Formula; Case; Method; Remark; Share of the assigned vibration in the band [%]
amorphous SiO₂ with 4.1 OH/nm²; "band of the bend of OH bonded to Si (mixed with the rock of CH2 bonded to C and N; rock of CH3 bonded to C; the 2nd highest in wavenumber of 3 such; 2 modes per cell) at the reacting site after the step O-H* + Hf(NEtMe)4 → O-Hf(NEtMe)3* + HNEtMe, 1.5 nm² cell"; r²SCAN+rVV10; "one small patch, and a learned potential made the glass; the product may have lower forms"; 33
Si(100)-(2×1), with one H on each dimer atom; "band of the bend of CH bonded to two C and Ru (mixed with the skeletal bend at CH bonded to two C and Ru; the 6th highest in wavenumber of 6 such; 5 modes per cell) at the reacting site after the step Si-H* + RuCp2 → Si-Ru(C5H5)* + CpH, 1.2 nm² cell"; r²SCAN+rVV10; the product may have lower forms; 75